H2S adsorbed on the clean m-ZrO2(-111) surface, coverage 0.75 per nm², reacted: split into SH (on Zr) and H (on O), 1 S-H bond opened / ωB97M-V//r2SCAN+rVV10 (remark: not checked against measurements; other products may be lower) / E_ads for reactive adsorption from the gas phase (negative if exothermic): -1.58 eV
H2O adsorbed on clean cubic TaN(100) (distorted), coverage 0.65 per nm², reacted: split into OH (on Ta) and H (on N), 1 O-H bond opened / rev-vdW-DF2 (remark: the same calculation in r2SCAN+rVV10 missed its lab check; the thin slab distorts; the surface is metastable, as it has a lower form; other products may be lower) / E_ads for reactive adsorption from the gas phase (negative if exothermic): -2.55 eV
SiMe2(NMe2)2 adsorbed on bare α-Al2O3(0001), coverage 0.73 per nm², reacted: split into SiC4H12N (on Al and O) and C2H6N (on Al), 1 Si-N bond opened / rev-vdW-DF2//r2SCAN+rVV10 (remark: not checked against measurements; other products may be lower) / E_ads for reactive adsorption from the gas phase (negative if exothermic): -2.40 eV
O* on β-Si3N4(0001) covered with 6.0 NH2 and 6.0 NH per nm², coverage 0.67 per nm², reacted: NOH2 (with NH2 from the surface, on Si) / RPBE-D3//r2SCAN+rVV10 (remark: not checked against measurements; other products may be lower) / E_ads for reactive adsorption from the gas phase (negative if exothermic): -3.11 eV
Si2H6 adsorbed on bare anatase TiO2(101), coverage 0.86 per nm², reacted: split into SiH2 (on O) and SiH4 (unbound), 1 Si-H and 1 Si-Si bonds opened and 1 Si-H bond formed / rev-vdW-DF2//r2SCAN+rVV10 (remark: not checked against measurements; electrons probably enter the slab's conduction band, so it's sensitive to the cell and method; other products may be lower) / E_ads for reactive adsorption from the gas phase (negative if exothermic): -1.64 eV
NH3 adsorbed on α-cristobalite SiO2(101) with 4.9 OCH3 per nm², coverage 0.61 per nm², reacted: split into CH5N (with CH3 from the surface, unbound) and H (on O), 1 N-H bond opened / HSE06-D3//r2SCAN+rVV10 (remark: not checked against measurements; other products may be lower) / E_ads for reactive adsorption from the gas phase (negative if exothermic): -0.87 eV
N adsorbed on Si(110):H, one H per top Si atom, coverage 0.80 per nm², reacted: NH (with H from the surface, on Si) / rev-vdW-DF2//r2SCAN+rVV10 (remark: not checked against measurements; other products may be lower) / E_ads for reactive adsorption from the gas phase (negative if exothermic): -4.65 eV
CF2 on fluorinated bixbyite Y2O3(111) (3.1 bridging F/nm²), coverage 0.52 per nm², reacted: split into CF (on O and Y) and F (on Y), 1 C-F bond opened / ωB97M-V//r2SCAN+rVV10 (remark: not checked against measurements; other products may be lower) / E_ads for reactive adsorption from the gas phase (negative if exothermic): -3.22 eV
SiH4 adsorbed on bare Cu(110), coverage 0.93 per nm², reacted: split into SiH3 (on Cu) and H (on Cu), 1 Si-H bond opened / r2SCAN+rVV10 (remark: this method missed its lab check; other products may be lower) / E_ads for reactive adsorption from the gas phase (negative if exothermic): -1.65 eV
HCl adsorbed on bare TiC(100), coverage 0.82 per nm², reacted: split into Cl (on Ti) and H (on C), 1 Cl-H bond opened / vdW-DF2 (remark: the same calculation in r2SCAN+rVV10 missed its lab check) / E_ads for reactive adsorption from the gas phase (negative if exothermic): -1.80 eV
Me3Ga on the clean (110) face of NiAl, coverage 1.08 per nm², reacted: split into GaC2H6 (on Ni) and CH3 (on Al and Ni), 1 Ga-C bond opened / rev-vdW-DF2 (remark: the same calculation in r2SCAN+rVV10 missed its lab check) / E_ads for reactive adsorption from the gas phase (negative if exothermic): -1.09 eV
Ta(NMe2)5 adsorbed on amorphous InGaZnO4 with 6.9 OH per nm², coverage 0.86 per nm², reacted: TaC10H31N5 (with H from the surface, on Ga and O) / r2SCAN+rVV10 (remark: not checked against measurements; one small patch, and a learned potential made the glass; the surface is metastable, as it has a lower form; other products may be lower) / E_ads for reactive adsorption from the gas phase (negative if exothermic): -1.96 eV
trimethyl(pyrrolidino)silane adsorbed on bare Co(0001), coverage 0.68 per nm², reacted: split into SiC6H14N (on Co) and CH3 (on Co), 1 Si-C bond opened / rev-vdW-DF2 (remark: the same calculation in r2SCAN+rVV10 missed its lab check; other products may be lower) / E_ads for reactive adsorption from the gas phase (negative if exothermic): -1.54 eV
HCOOH adsorbed at the bare (010) face of β-Ga2O3, coverage 0.73 per nm², reacted: split into CHO2 (on Ga) and H (on O), 1 O-H bond opened / ωB97M-V//r2SCAN+rVV10 (remark: the surface is metastable, as it has a lower form; other products may be lower) / E_ads for reactive adsorption from the gas phase (negative if exothermic): -3.35 eV
Sn(NMe2)4 adsorbed on bare Mo(110), coverage 0.89 per nm², reacted: split into SnC4H12N2 (on Mo) and 2 × C2H6N (on Mo), 2 Sn-N bonds opened / vdW-DF2 (remark: the same calculation in r2SCAN+rVV10 missed its lab check; other products may be lower) / E_ads for reactive adsorption from the gas phase (negative if exothermic): -4.60 eV
HBr on aminated monoclinic-phase HfO2(001), 3.8 μ₂-NH2 and 3.8 μ₂-OH per nm², coverage 0.95 per nm², reacted: split into Br (on Hf) and H (on O), 1 Br-H bond opened / rev-vdW-DF2//r2SCAN+rVV10 (remark: not checked against measurements; the surface is metastable, as it has a lower form; other products may be lower) / E_ads for reactive adsorption from the gas phase (negative if exothermic): -1.27 eV
MoO2Cl2 adsorbate on the clean (111) surface of iridium, coverage 0.98 per nm², reacted: split into MoO2Cl (on Ir) and Cl (on Ir), 1 Mo-Cl bond opened / vdW-DF2 (remark: the same calculation in r2SCAN+rVV10 missed its lab check; other products may be lower) / E_ads for reactive adsorption from the gas phase (negative if exothermic): -1.21 eV
AlHMe2 adsorbed on bare Ge(100), with buckled dimers (p(2×2)), coverage 0.78 per nm², reacted: split into AlC2H6 (on Ge) and H (on Ge), 1 Al-H bond opened / HSE06-D3//r2SCAN+rVV10 (remark: the same calculation in r2SCAN+rVV10 missed its lab check; counts from the monomer, though the vapour can be largely dimers; other products may be lower) / E_ads for reactive adsorption from the gas phase (negative if exothermic): -2.08 eV
AlH3(NMe3) adsorbed on bare NiSi(010), in the setting Pnma, whose b is the shortest axis, coverage 0.89 per nm², reacted: split into AlC3H11N (on Ni and Si) and H (on Si), 1 Al-H bond opened / r2SCAN+rVV10 (remark: not checked against measurements; the thin slab distorts; the surface is metastable, as it has a lower form; other products may be lower) / E_ads for reactive adsorption from the gas phase (negative if exothermic): -3.56 eV
TiCl4 on clean C54-TiSi2(001), coverage 0.64 per nm², reacted: split into TiCl3 (on Si and Ti) and Cl (on Ti), 1 Ti-Cl bond opened / optB88-vdW (remark: not checked against measurements; the thin slab distorts; the surface is metastable, as it has a lower form) / E_ads for reactive adsorption from the gas phase (negative if exothermic): -4.25 eV
trifluoroacetylacetone (enol) adsorbed on bare TiN(100), coverage 0.86 per nm², reacted: split into C5H5O2F2 (on Ti) and F (on Ti), 1 C-F bond opened / rev-vdW-DF2 (remark: the same calculation in r2SCAN+rVV10 missed its lab check; other products may be lower) / E_ads for reactive adsorption from the gas phase (negative if exothermic): -3.55 eV
atomic F adsorbed on diamond(111), with one H on each top C atom, coverage 1.14 per nm², reacted: HF (with H from the surface, unbound) / HSE06-D3//r2SCAN+rVV10 (remark: not checked against measurements; other products may be lower) / E_ads for reactive adsorption from the gas phase (negative if exothermic): -1.91 eV
In(CH3)3* on clean RuAl(110), coverage 1.00 per nm², reacted: split into InCH3 (on Al and Ru) and 2 × CH3 (on Al and Ru), 2 In-C bonds opened / vdW-DF2 (remark: the same calculation in r2SCAN+rVV10 missed its lab check; other products may be lower) / E_ads for reactive adsorption from the gas phase (negative if exothermic): -1.71 eV
RuCp2 adsorbate on the bare Rh(111) surface, coverage 1.01 per nm², reacted: split into RuC10H8 (on Rh) and 2 × H (on Rh), 2 C-H bonds opened / vdW-DF2 (remark: the same calculation in r2SCAN+rVV10 missed its lab check; other products may be lower) / E_ads for reactive adsorption from the gas phase (negative if exothermic): -0.69 eV
CF on Ru(0001)-(1×1)-H with H in fcc hollow sites, coverage 0.99 per nm², reacted: CHF (with H from the surface, on Ru) / RPBE (remark: not checked against measurements; other products may be lower) / E_ads for reactive adsorption from the gas phase (negative if exothermic): -3.61 eV